Computed values

Calculations on Nb2C in P-3m1 with DFT (PBEsol) yield a density of states within about 0.4 eV of the Fermi level of 0.518 states/eV per atom.

Calculations on Sc3YS4 in Pm-3m with DFT (PBEsol) yield a volume of 18.0 Å³/atom.

With MS1, we obtain for SnMg6O8 in Fm-3m a calculated smallest direct gap of 4.341 eV.

With DFT (r2SCAN), we obtain for MgAg2Al2 in C2/m (at 3 GPa) a volume of 16.8 Å³/atom.

Calculations on SiGe4C in P3m1 (+0.75% [1-100] uniaxial strain) with hybrid DFT (HSE06) yield a lowest optical phonon at the zone centre (negative if imaginary) of 68.72 cm⁻¹.

Calculations on Pt3Ru2 in R-3m (+0.8% (0001) biaxial strain) with DFT (r2SCAN) yield a calculated band gap of 0.00 eV.

With HISS, we obtain for Nb3AgO8 in C2/c a calculated band gap of 3.87 eV.

Calculations on In3Cd3P3Se2S in Cm (under an applied pressure of 0.5 GPa) with DFT (r2SCAN) yield a volume of 26.4 Å³/atom.

Calculations on Sn4Fe2RuIrSr2 in C222 with DFT (PBEsol) yield a calculated band gap of 0.00 eV.

Calculations on AuPtW in I4mm with HSEsol yield a calculated band gap of 0.00 eV.

Calculations on Li2MgZnH6 in R3 with optB88-vdW yield a mean electron effective mass of 0.39 m_e.

Calculations on B5N2SbPAs in Cm with DFT (r2SCAN) yield a density of 4.846 g/cm³, a mean distance to the nearest neighbour of 1.760 Å, a lattice constant a of 16.08 Å, a lattice constant b of 3.123 Å, a lattice constant c of 4.388 Å and a β of the conventional cell of 105.6 °.

Calculations on BeCu2SnTe4 in I-42m with LAK yield a density of states within about 0.4 eV of the Fermi level of 0.117 states/eV per atom.

With hybrid DFT (HSE06), we obtain for Sn2SrBr5Cl in Cm (constrained to the SrPb2Br5Cl lattice) a calculated smallest direct gap of 3.624 eV.

Calculations on LiTi3 in P4/mmm with DFT (r2SCAN) yield a calculated band gap of 0.00 eV.

With DFT (PBEsol), we obtain for TiCu2S3 in C2/m a lowest optical phonon at the zone centre (negative if imaginary) of 51.71 cm⁻¹, a mean lattice thermal conductivity at 300 K of 1.859 W/(m K) and a mean lattice thermal conductivity at 300 K with a single isotope of each element of 1.866 W/(m K).